First-principles data

Q: What does PET-OMat-S (machine-learned potential) give for a neutral Te vacancy in Al2 Mg2 Se3 Te2 in P-3m1 (63-atom supercell, referenced to the pure elements) (remark: doubtful: it includes the strain energy of another functional's geometry)?
A: The formation energy is 2.5 eV.

Task: estimate the PBEsol result for a neutral Pt vacancy in B1 Pt2 Rh1 in Pmmn (32-atom supercell, referenced to the pure elements).
Answer: formation energy 1.5 eV

Task: estimate the PBEsol result for a neutral Zn vacancy in Cu2 Ge1 S3 Te1 Zn1 in Cm (32-atom supercell, referenced to the pure elements).
Answer: formation energy 1.5 eV

Task: estimate the rev-vdW-DF2 result for a neutral native Sn interstitial in Cu1 In2 Sn2 in C2/c (30-atom supercell, referenced to the pure elements) (remark: doubtful: it includes the strain energy of another functional's geometry).
Answer: formation energy 2.0 eV

Q: What does r2SCAN+D4 give for a neutral As vacancy (site 4 of 7) in Al6 As7 B1 in R3m (56-atom supercell, referenced to the pure elements) (remark: doubtful: it includes the strain energy of another functional's geometry)?
A: The formation energy is 4.4 eV.

Task: estimate the N12 result for a neutral Pd vacancy in Na2 O3 Pd1 in C2/m (36-atom supercell, referenced to the pure elements) (remark: doubtful: it includes the strain energy of another functional's geometry).
Answer: formation energy 5.4 eV

Q: What does LDA give for a neutral Bi vacancy in CsBiO2 in C2/c (32-atom cell, from the pure elements) (remark: doubtful: it includes the strain energy of another functional's geometry)?
A: The formation energy is 4.4 eV.

Task: estimate the HSE06 result for a neutral Ge vacancy (next to 4 Si) in ordered Si0.5Ge0.25Sn0.25 in Pmm2 (32-atom supercell, referenced to the pure elements) (remark: doubtful: it includes the strain energy of another functional's geometry).
Answer: formation energy 3.8 eV